Pu3Co in Cmcm, No. 63 | r2SCAN | g(EF): 1.79 per eV per atom
Y5Ru3Ga2 in I213, No. 199 | r2SCAN | shear modulus: 36.7 GPa | elastic modulus (E): 96.8 GPa | Poisson's ratio ν: 0.32 | theoretical density: 6.70 g/cc | bulk modulus: 88.6 GPa | universal anisotropic index: 0.00